crystal	case	functional	remark	initial-state ΔBE(Si 2p) vs. defect-free crystal (single atom at r = 1.2 Å from defect center) [eV]	initial-state ΔBE(Si 2p) vs. defect-free crystal (single atom at r = 1.8 Å from defect center) [eV]	initial-state ΔBE(Si 2p) vs. defect-free crystal (single atom at r = 2.5 Å from defect center) [eV]	initial-state ΔBE(Si 2p) vs. defect-free crystal (single atom at r = 2.6 Å from defect center) [eV]	initial-state ΔBE(Si 2p) vs. defect-free crystal (single atom at r = 2.9 Å from defect center) [eV]	initial-state Si 2p core-level shift (CLS, binding-energy scale) from the perfect lattice for one atom in the shell 3.6 Å from the defect center, ranked 3rd of the shell's 3 site classes by decreasing value [eV]
Si	substitutional Bi neighboring a Si interstitial, q = +1	DFT-r2SCAN	such values missed their lab check; one k-point can split like atoms by about 0.3 eV; the frozen core may make Si's shifts 10 to 20% too large	0.93	0.54	0.77	0.75	0.24	0.45